Ca3Au4Al7 in C2/m | r2SCAN | bulk modulus B0: 86 GPa
Y₂SnTe in R3̄m, rhombohedral | r2SCAN+rVV10 | plasma energy: 2.25 eV | Fermi-surface rms average of vF: 6.09 ×10⁵ m/s | product of resistivity and mean free path: 60.3 ×10⁻¹⁶ Ω m² | plasma frequency along the direction where it is lowest: 2.11 eV | plasma frequency along the direction where it is highest: 2.32 eV | product of bulk resistivity and mean free path (ρ0λ) along the optimal axis: 57.9 ×10⁻¹⁶ Ω m²
Ti3In in Pm-3m | r2SCAN with spin–orbit coupling | local orbital moment on Ti for spin quantisation along the a axis: -0.015 μ_B
Fe₃Rh in P4/mmm, tetragonal | r2SCAN | elastic modulus c11: 298 GPa | elastic modulus c12: 157 GPa | elastic modulus c13: 153 GPa | elastic modulus c33: 291 GPa | elastic modulus c44: 108 GPa | elastic modulus c66: 118 GPa
Mg₂MnVO₆ in P1, triclinic | r2SCAN+U | average net Bader charge per Mg atom: 1.76 e | average net Bader charge per Mn atom: 1.84 e | average net Bader charge per V atom: 2.36 e | average net Bader charge per O atom: -1.29 e
NiTeO₂ in R3̄m, rhombohedral | r2SCAN | ⟨μ_spin(Ni)⟩ including induced moments: 1.96 μ_B
YMg₁₁Al in C2/m, monoclinic | r2SCAN | volume: 22.8 Å³/atom
FrBa₂Zn₂F₉ in R3m, rhombohedral | r2SCAN | calculated minimum direct band gap: 5.68 eV | calculated band gap with SOC: 5.45 eV | calculated direct band gap with SOC: 5.45 eV
SrPdGa₆ in P4/mmm, tetragonal | r2SCAN | palladium 4d occupation number per atom: 9.2 | normalized first moment of the occupied Pd 4d projected density of states about EF: -3.91 eV | gallium 4s occupation number per atom: 1.1 | normalized first moment of the occupied Ga 4s projected density of states about EF: -6.69 eV | gallium 4p occupation number per atom: 2.2 | normalized first moment of the occupied Ga 4p projected density of states about EF: -3.45 eV
LaBiO₂Se in P2₁/m, monoclinic | r2SCAN shifted to the HSE06 gap | direct absorption onset at α = 1 μm⁻¹: 3.51 eV | calculated absorption onset relative to the band gap: 0.41 eV | direct absorption onset at α = 10 μm⁻¹: 3.74 eV | linear absorption coefficient (direct transitions, 589 nm): 0.00 per μm | ideal solar cell efficiency η (thickness L = 0.5 μm, direct absorption): 1.1 %
NbON in P2₁/m, monoclinic | r2SCAN | mean atoms-in-molecules (AIM) basin volume for Nb: 9.3 Å3 | mean atoms-in-molecules (AIM) basin volume for O: 11.6 Å3 | mean atoms-in-molecules (AIM) basin volume for N: 11.5 Å3
Y₃FeSe in P2₁/m, monoclinic | r2SCAN | yttrium 4d occupation number per atom: 2.1 | normalized first moment of the occupied Y 4d projected density of states about EF: -1.84 eV | iron 3d occupation number per atom: 6.7 | normalized first moment of the occupied Fe 3d projected density of states about EF: -2.46 eV | selenium 4p occupation number per atom: 4.7 | normalized first moment of the occupied Se 4p projected density of states about EF: -4.64 eV
Fr₂AgNiF₆ in I4/mmm, tetragonal | r2SCAN+U shifted to the HSE06 gap | no(589 nm): 2.91 | c-axis refractive index at 589 nm: 1.74
Sc₃HfRu₄ in R3̄m, rhombohedral | r2SCAN | unscreened Drude ħω_p: 6.50 eV | lowest plasmon frequency: 11.46 eV | solar absorptivity of the opaque material: 42 % | daylight transmission at 10 nm thickness: 29 % | energy width ΔE of the hyperbolic window: 0.00 eV | absorptive part ε2 of the interband dielectric function averaged from 800 to 2500 nm: 9.8
C10H23N2O2PS2 in P-1 | r2SCAN+rVV10 | phosphorus electric field gradient (Vzz): -4.52 ×10²¹ V/m² | ηQ(P): 0.05
YHfCu₂ in P4/mmm, tetragonal | r2SCAN | yttrium electric field gradient (Vzz): -6.54 ×10²¹ V/m² | ηQ(Y): 0.00 | hafnium electric field gradient (Vzz): 15.7 ×10²¹ V/m² | ηQ(Hf): 0.00 | size of the Hf NMR quadrupolar coupling CQ: 1277 MHz | highest ν_NQR(Hf): 274 MHz